formula	space group	theory	remark	net spin moment [Bohr magnetons per atom]
PdPtAs	P6̄2m, #189	DFT (PBE)	-	0.0
K₂Au₃Ge₅	Ibam, #72	DFT (PBE)	-	0.0
La₃ZrSb₂	P4̄m2, #115	DFT (r2SCAN)	-	0.1
Cu₃P	P6₃/mmc, #194	DFT (r2SCAN)	-	0.0
Cs₄AgGaTe₄	I222, #23	DFT (r2SCAN)	-	0.0
NdPtSb	P6₃mc, #186	DFT (PBEsol)	4f moments left out	0.0
LiAuGe	F-43m	DFT (r2SCAN)	-	0.0
Ba₂CaHg₂	I4/mmm, #139	DFT (r2SCAN)	-	0.0
Li4IrH4	I4/m	r2SCAN+rVV10	-	0.0
Cs₃TaTe₄	I4̄3m, #217	r2SCAN+rVV10	-	0.0
LiSi₆As₃	C2/m, #12	DFT (r2SCAN)	-	0.0
LuAuGe	P63mc	DFT (r2SCAN)	-	0.0
BaMg₄P	Cmmm, #65	DFT (r2SCAN)	-	0.0
SrBe₂Ge₂	I4/mmm, #139	DFT (PBEsol)	-	0.0
AgNbMoO₆	P4̄2₁m, #113	BEEF-vdW	-	0.0
Cs2NaSbS4	C2	r2SCAN+rVV10	-	0.0